## O13Sn5ZnZr(1 0 0) (C2/m)
r2SCAN meta-GGA results
ionization potential (IP): 7.41 eV

## delafossite silver aluminum oxide(01-12) (R-3m)
r2SCAN meta-GGA results
ionization potential (IP): 5.30 eV

## AlCuS4Sn(1 0 0) (I-4)
r2SCAN meta-GGA results
ionization potential (IP): 5.97 eV

## KTe2Y(10-14) (R-3m)
r2SCAN+rVV10 results
ionization potential (IP): 4.79 eV

## BeI4Mg(1 0 0) (I222)
r2SCAN+rVV10 results
ionization potential (IP): 6.65 eV

## antiperovskite Ca3NSb(1 1 0)
r2SCAN meta-GGA results
ionization potential (IP): 1.95 eV

## beryllium phosphate(0 0 1) (C2/c)
r2SCAN meta-GGA results
ionization potential (IP): 8.41 eV

## MoO5Si(1 1 0) (Pnma)
r2SCAN+U+rVV10 results
ionization potential (IP): 8.70 eV

## As2BeGeSi2(0 1 0) (Cmc2_1)
r2SCAN meta-GGA results
ionization potential (IP): 4.89 eV

## strontium zinc oxide(1 0 1) (Pnma)
r2SCAN meta-GGA results
ionization potential (IP): 4.26 eV

## Cd6Sb2Te4Zn(1 0 -6) (C2/c)
r2SCAN+rVV10 results
ionization potential (IP): 5.05 eV

## nickel gallate(0 0 1) (Imma)
r2SCAN meta-GGA results
ionization potential (IP): 7.71 eV

## CsGaS2-mC16 (C2/c), (010) surface
r2SCAN meta-GGA results
ionization potential (IP): 4.92 eV

## CaNaO4Sb(1 1 0) (Pbcn)
r2SCAN meta-GGA results
ionization potential (IP): 5.01 eV

## tantala(1 1 0) (C2/c)
r2SCAN meta-GGA results
ionization potential (IP): 9.07 eV

## wadsleyite (magnesium orthosilicate), (0 0 1) facet
r2SCAN meta-GGA results
ionization potential (IP): 6.95 eV